Computed values

Cs2SnCl6 (100) (Fm-3m) covered by Ag (100) (Fm-3m), fit 4 / r²SCAN+rVV10 (remark: this method failed a lab check: work of separation) / W_sep: 0.227 J m-2
Im-3m Nb(110) on Cmc21 Al4CO4(010) / r²SCAN+rVV10 / smallest cross-interface atomic separation: 2.09 Å / interfacial dipole energy: 0.130 eV